{"formula": "CH3CN(ads) on CoSi(100) with Co/Si termination", "xc": "rev-vdW-DF2", "remark": "this method missed its lab check on binding energies", "harmonic free energy of adsorption at 10 Pa (200 °C) [eV]": -0.09, "harmonic free energy of adsorption at 10 Pa (300 °C) [eV]": 0.16, "harmonic free energy of adsorption at 10 Pa (400 °C) [eV]": 0.40}
{"formula": "slab of Si(001) with an otherwise unterminated 2×1 surface", "case": "band of the Ge-H stretch of GeH bonded to Ge and two Si (2 modes per cell) at the reacting site before the step H* + H* → H2(g) (at the two atoms of one dimer (Ge-H and Ge-H)), 2.4 nm² supercell", "xc": "rev-vdW-DF2", "remark": "not checked against measurements", "infrared intensity (per cell, field normal to the surface) [km/mol]": 40}
{"formula": "hydroxylated monoclinic HfO2(-111), with 2.3 terminal OH and 2.3 bridging OH per nm²", "case": "surface O atom (bonded to 2 H and Hf; 0.5 Å above the adsorbate-free surface's top heavy atom) beside intact adsorbed CoCp(CO)2, coverage 0.76 per nm²", "xc": "r2SCAN on r2SCAN+rVV10 geometries", "remark": "a bond of the surface opens", "Bader charge of O (ground state) [e]": -1.32}
{"formula": "bare TiN(100)", "case": "reaction Hf(NMe2)4 → Hf(NMe2)3* + NMe2* (Hf(NMe2)4 = tetrakis(dimethylamido)hafnium), 1.16 nm² cell, gas at 10 Pa", "xc": "transition-state theory on optB88-vdW//r2SCAN+rVV10", "remark": "r2SCAN+rVV10 missed its lab check on sticking probabilities; crowded by its periodic images; the product can fall back, so it assumes a further step that takes 1 s; with estimated vibrations", "log10 of the net rate per site in s⁻¹, ignoring competing reactions (150 °C)": -7.8, "log10 of the net rate per site in s⁻¹, ignoring competing reactions (250 °C)": -6.6, "log10 of the net rate per site in s⁻¹, ignoring competing reactions (350 °C)": -5.8, "log10 of the net rate per site in s⁻¹, ignoring competing reactions (450 °C)": -6.0}
{"formula": "germanium dangling bond back-bonded to three germanium atoms near the interface of GeO2 with Ge(001)", "case": "0.9 Å into the Ge from interface 1, total charge 0, reaction: Ge-H + HF → Ge-F + H2", "xc": "r2SCAN", "remark": "one path at one site in one model; not checked against measurements", "energy of the initial state relative to the neutral passivated site alone and HF in the gas [eV]": -0.25, "energy of the transition state relative to the neutral passivated site alone and HF in the gas [eV]": 1.46, "energy of the final state relative to the neutral passivated site alone and HF in the gas [eV]": 0.04, "reaction energy from separated reactants to separated products [eV]": -0.05}
{"formula": "single Rh adatom on the Rh_0.75Pb_0.25 surface alloy on Rh(111) (alloyed in the top layer only)", "xc": "transition-state theory on r2SCAN+rVV10 with PBEsol's prefactor", "remark": "not checked against measurements; the slab's magnetism may be an artefact; the added element's arrangement is assumed", "rate per path of hopping in the easiest direction (25 °C) [s⁻¹]": 150, "rate per path of hopping in the easiest direction (100 °C) [s⁻¹]": 14000, "rate per path of hopping in the easiest direction (250 °C) [s⁻¹]": 2.4e+06, "rate per path of hopping in the easiest direction (400 °C) [s⁻¹]": 4.1e+07}
{"formula": "Ir", "sg": "Fm-3m", "case": "open step along [11-2] on the (111) surface, unreconstructed, one layer high, from the vicinal (465) surface with terraces 13.6 Å wide", "xc": "RPBE on rescaled PBEsol geometries", "remark": "such dipoles came out smaller than the few measured ones", "step dipole moment per period (positive if it lowers the work function) [D]": 0.354}
{"formula": "glassy Ga2O3", "case": "O atom (bonded to 3 Ga at 1.88 to 1.99 Å), quenched structure 1, no defects", "xc": "r2SCAN with semicore states", "remark": "such values missed their lab check; a learned potential made the glass", "quadrupole coupling C_Q of ¹⁷O [MHz]": -3.25}
{"formula": "wurtzite AlN with O on 12.5% of the anion sites and compensating vacancies on 4.17% of the cation sites", "case": "stress-free, Al46N42O6 cell, uniform polarization reversal through the layered hexagonal structure", "xc": "PBEsol", "remark": "the same calculation in r2SCAN+rVV10 missed its lab check; real films switch at far lower fields", "intrinsic coercive field from the path's steepest slope (forward) [MV/cm]": 25.2, "intrinsic coercive field from the path's steepest slope (backward) [MV/cm]": 25.2}
{"formula": "Si2H6(ads) → 2 SiH3(ads) on TaSi2(10-12) with Si termination", "xc": "harmonic transition-state theory on r2SCAN+rVV10//rev-vdW-DF2", "remark": "the same calculation in rev-vdW-DF2 missed its lab check on barriers; it probably has a faster way to split; no saddle, as the path falls straight to the products", "log10 of the backward rate constant in s⁻¹ (300 °C, per site at unit coverages)": 6.9, "log10 of the reaction probability per collision from the gas (300 °C)": 0.0}
{"formula": "polar orthorhombic (Pca21) ZrO2 with Ca on 3.12% of the cation sites and compensating vacancies on 1.56% of the O sites", "case": "(001) film at 0% biaxial strain, one quasi-random Zr31CaO63 cell, uniform polarization reversal through the tetragonal structure", "xc": "r2SCAN", "remark": "the same calculation in r2SCAN+rVV10 missed its lab check; real films switch at far lower fields", "intrinsic coercive field from the path's steepest slope (forward) [MV/cm]": 7.8, "intrinsic coercive field from the path's steepest slope (backward) [MV/cm]": 5.8}
{"formula": "glassy In2O3", "case": "In atom (bonded to 5 O; 2.82 Å from the defect) at interstitial H (charge -1; as H on metal; nearest metals In at 2.0 Å, In at 2.0 Å, In at 2.6 Å, In at 2.8 Å and In at 3.4 Å)", "xc": "HSE06 on r2SCAN geometries", "remark": "such values missed their lab check, which had only other elements; a learned potential made the glass; usually not the lowest form at this charge", "quadrupole coupling C_Q of ¹¹⁵In [MHz]": -309}
{"formula": "isolated neutral H–As atom pair", "case": "pair energy minus the sum of the isolated-atom energies, lowest state found", "xc": "scalar-relativistic MP2", "remark": "not checked against measurements", "interaction energy (0.05 Å apart) [eV]": 6443.2, "interaction energy (0.07 Å apart) [eV]": 4043.2, "interaction energy (0.1 Å apart) [eV]": 2376.3, "interaction energy (0.125 Å apart) [eV]": 1662.8, "interaction energy (0.15 Å apart) [eV]": 1215.4, "interaction energy (0.2 Å apart) [eV]": 699.5}
{"formula": "gaseous InCl2(OH)⁻", "case": "doublet, anion of: dichloro(hydroxo)indium", "xc": "ωB97X-D3(BJ)", "highest Hirshfeld spin population on one Cl atom": 0.11, "Hirshfeld spin population on the hydroxo ligand": 0.10}
{"formula": "β-Si3N4(0001) surface terminated with 6.0 NH2 and 6.0 NH per nm²", "case": "band of the antisymmetric N-H stretch of weakly hydrogen-bonded NH2 bonded to Si (3 modes per cell) at the reacting site before the step N-H* + Hf(OMe)4 → N-Hf(OMe)3* + MeOH, 1.5 nm² supercell", "xc": "r2SCAN+rVV10", "remark": "such values missed their lab check in r2SCAN+rVV10", "harmonic wavenumber (intensity-weighted mean) [cm-1]": 3600, "harmonic wavenumber with D in place of H [cm-1]": 2654}
{"formula": "rutile TiO2 with 1 Ti replaced by Al and 1 interstitial hydrogen in a supercell of 8 formula units", "case": "lowest-energy config. found, (110) film strained to match MoO2, s.g. P1, ideal rutile axes a ≤ b, monodomain, 0 K, const. strain", "xc": "LDA", "remark": "the same calculation in r2SCAN+rVV10 missed its lab check; undoped rutile TiO2 comes out much too soft", "permittivity between fields of ±1 MV/cm (normal to the film)": 48.5, "polarization induced by 1 MV/cm (normal to the film, in the stiffer sense) [μC/cm²]": 4.02, "energy density stored at 1 MV/cm (normal to the film, in the stiffer sense) [J/cm³]": 1.97}